First-principles data

Crystal	Space group	Method	Theoretical excess of a free layer's least direct gap over its band gap [eV]	Depth of a free layer's highest filled level below the vacuum's [eV]	Step in the vacuum level across a free layer [eV]	Theoretical excess of a free layer's band gap over the crystal's [eV]	Net moment of a free layer [μB per nm²]
Al3SbTe6	P31m	r2SCAN+rVV10	0.11	4.63	0.18	0.13	0